Calculated properties

Q: What does r2SCAN+rVV10 give for a surface Al atom (bonded to 6 Ru and 3 Al, and to F of the adsorbate; 0.1 Å above the adsorbate-free surface's top heavy atom) beside intact adsorbed TaF5 on pristine RuAl(110) (adsorption density 1.00 nm⁻²)?
A: The minimum Al–Ru bond length is 2.62 Å, the largest bonded Al–Ru distance is 2.63 Å, the shortest Al–Al bond length is 2.99 Å, the longest Al-Al bond distance is 3.00 Å and the aluminum–fluorine bond distance to the adsorbate is 1.84 Å.